{"compound": "Ta2O5 cluster model TaO(OH)2-OTaO(OH)2 in the intermediate state of its Ta–O bond-breaking reaction with HF in water", "system": "2 further explicit waters, etchant at 1 mol/L, a path on which the metal first binds the new group; at this point: with the bond whole and a new group other than water on the metal", "method": "ωB97M-V/SMD//B3LYP-D4", "Ta-O Wiberg bond order (bond to the leaving group)": 0.91, "intrinsic atomic orbital charge on the central Ta [e]": 2.02, "intrinsic atomic orbital charge on the leaving O [e]": -0.82, "Ta-F Wiberg bond order (new bond)": 0.63}